HISS gives Ga on Hf's site near the interface of amorphous HfO2 on amorphous InGa3Zn2O8 (1.7 Å into the amorphous HfO2 from interface 1, at a site bonded to 5 O) (remark: one site in one model; shallow levels aren't counted) a stable charge with the Fermi level at the VBM of amorphous InGa3Zn2O8 of 0.00 e and a stable charge with the Fermi level at the CBM of amorphous InGa3Zn2O8 of -1 e.